Task: estimate the r2SCAN result for HfO2: monoclinic HfO2 with 2 Ti and 2 H added, and 2 Hf removed, structure 15a64a.
Answer: energy from the start -1.28 eV

Task: estimate the r2SCAN result for SiC: 4H-SiC with 3 H added and 1 Si removed, in charge state +1, structure 5352d0.
Answer: energy from the start -10.35 eV